Simulation summary

MoNi3Al2 [P4/mmm] | BEEF-vdW | cell volume per atom: 12.5 Å³ per atom
rhombohedral Zr2AgAl3 intermetallic [R-3m] | PET-OMat-S (machine-learned potential) | VRH shear modulus G: 77.01 GPa | Hill-averaged Young's modulus: 187.5 GPa | c11: 212.2 GPa | c12: 50.00 GPa | c13: 62.23 GPa | c33: 223.1 GPa
trigonal MgCd5S4Se2 [P-3m1] | PBEsol | heat of formation: -0.67 eV atom⁻¹
stannite-type SnCdCu2Se4, +4.5% uniaxial strain along [001] | HSEsol | calculated electronic band gap: 0.63 eV; vs experiment: unstrained SnCdCu2Se4 (tetragonal, I-42m): band gap 0.89 eV
tetragonal InNaGeO4 [I-4] | SCAN+rVV10 | electron effective mass m*: 0.40 m0
α-quartz SiO2, at 1.5 GPa | r2SCAN | incompressibility: 46 GPa; vs experiment: SiO2 (quartz, P3121) at ambient pressure: bulk modulus 37 GPa (adiabatic)
monoclinic Cs2H2SeS [Pm] | r2SCAN | volumetric mass density: 3.199 g cm⁻³ | average nearest-neighbour interatomic distance: 2.032 angstrom | nearest-neighbor distance averaged over S atoms: 1.345 angstrom | nearest-neighbor distance averaged over Se atoms: 1.468 angstrom
trigonal Mg3HgSe3Te [P3m1], +2.4% biaxial strain in the (11-20) plane, other dimensions held | r2SCAN+D3(BJ)-ATM | strain energy: 10.14 meV/atom | average in-plane stress (σ_xx + σ_yy)/2 (tensile > 0): 2.295 GPa
MgCd2Te3 [Cc] | PET-OMat-S (machine-learned potential) | frequency of the lowest Γ-point optical mode (negative values denote imaginary frequencies): 28.22 1/cm
tetragonal Mo2Si (molybdenum silicide) [I4/mcm], +3.6% shear strain between [100] and [001] | r2SCAN | frequency of the lowest Γ-point optical mode (negative values denote imaginary frequencies): 140.3 1/cm
tetragonal Al2GaP2As [I-4m2], +1.5% biaxial strain in the (001) plane | mBEEF | strain energy: 4.443 meV/atom | average in-plane stress (σ_xx + σ_yy)/2 (tensile > 0): 1.799 GPa
trigonal Zn2Ga2Sn intermetallic [P-3m1] | PBEsol | frequency of the lowest Γ-point optical mode (negative values denote imaginary frequencies): 64.62 1/cm